We ran DFT (r2SCAN) on MgRuCuGa (space group Pmmm) and found that its unscreened Drude plasma energy is 5.26 eV, its minimum unscreened plasma energy over polarizations is 4.62 eV, its lowest-energy plasmon is 17.17 eV, its plasmonic quality factor −ε$_1$/ε$_2$ at 633 nm is 0.08, its solar absorptance at zero transmittance is 44 % and its luminous transmittance T$_{lum}$ for a 10 nm thin film is 43 %.

We ran r²SCAN+rVV10 on C12H12CdN12 (space group P-1) and found that its electron effective mass in a direction tilted 6 degrees from the a axis is 2.3 m_e, its m$_e$* at 6° from c is 3.7 m_e and its m$_e$* at 7° from the (010) plane normal is 13 m_e.

We ran r²SCAN+rVV10 on BaHfSeS$_2$ (space group P4/mmm) and found that its effective mass of conduction electrons within the a–b plane is 0.31 m_e and its electron effective mass m$_e$* along the c direction is 0.19 m_e.

When Ag$_6$AuGa (space group P4/mmm) is calculated with DFT (r2SCAN), the R at λ = 450 nm is 85 %, the R at λ = 550 nm is 88 %, the R at λ = 633 nm is 87 % and the R at λ = 650 nm is 87 %.

We ran DFT (r2SCAN) on Au3Al (space group Immm) and found that its volume is 16.9 Å³ per atom.

We ran DFT (r2SCAN) on HfCu$_2$As$_2$ (space group P$\bar{3}$m1) and found that its enthalpy of formation is -0.49 eV/atom.

We ran r²SCAN+rVV10 on PtV$_2$Se$_6$ (space group C2/m) and found that its volume is 20.3 Å³ per atom.

We ran hybrid DFT (HSE06) on C$_{16}$H$_{11}$OCl (space group P1) and found that its calculated smallest valence-to-conduction band separation at the same k-point is 3.02 eV and its calculated band-gap energy (incl. SOC) is 3.02 eV.

When La$_2$SnSi$_2$ (space group P4/mbm) is calculated with DFT (r2SCAN), the V$_{zz}$(Si) is -3.61 ×10²¹ V/m² and the asymmetry parameter η of the Si EFG tensor is 0.56.

We ran r²SCAN+U on RaVF$_6$ (space group C2/m) and found that its V$_{zz}$(Ra) is 9.26 ×10²¹ V/m², its asymmetry parameter η of the Ra EFG tensor is 0.79, its V$_{zz}$(V) is 11.7 ×10²¹ V/m², its asymmetry parameter η of the V EFG tensor is 0.38, its abs(C$_Q$) for V is 14.7 MHz and its highest nuclear quadrupole resonance frequency of vanadium is 3.10 MHz.

We ran DFT (r2SCAN) on SrLa2Pd2 (space group P4/mbm) and found that its partial DOS of Sr 4d states at E$_F$ per eV and Sr atom is 0.74, its partial DOS of La 5d states at E$_F$ per eV and La atom is 1.08, its partial DOS of La 4f states at E$_F$ per eV and La atom is 0.12 and its partial DOS of Pd 4d states at E$_F$ per eV and Pd atom is 0.10.

We ran DFT (r2SCAN) on MoCr$_5$Rh$_6$ (space group P2/m) and found that its shortest Cr–Cr distance is 2.63 angstrom, its shortest Cr–Rh bond length is 2.65 angstrom and its shortest Mo–Rh bond length is 2.65 angstrom.

We ran DFT (r2SCAN) on Sr$_2$Rh$_5$Zn$_{12}$ (space group R$\bar{3}$m) and found that its reflection dip wavelength λ$_{dip}$ is 580 nm and its reflectance at the dip minimum is 53 %.

When V$_6$MoIr (space group Amm2) is calculated with DFT (r2SCAN), the occupation n_3d per V atom is 3.9, the occupied V 3d band centre relative to E$_F$ is -1.57 eV, the occupation n_4d per Mo atom is 5.5, the occupied Mo 4d band centre relative to E$_F$ is -2.28 eV, the occupation n_5d per Ir atom is 7.8 and the occupied Ir 5d band centre relative to E$_F$ is -3.96 eV.

When La2ZnTiO6 (space group R-3) is calculated with DFT (r2SCAN), the occupation n_3d per Ti atom is 1.9, the VBM-referenced center of mass of the occupied Ti 3d partial DOS is -3.22 eV, the occupation n_2p per O atom is 4.9 and the VBM-referenced center of mass of the occupied O 2p partial DOS is -2.27 eV.

When Mg3CrH8 (space group P212121) is calculated with hybrid DFT (HSE06), the calculated smallest valence-to-conduction band separation at the same k-point is 3.32 eV and the calculated band-gap energy (incl. SOC) is 3.28 eV.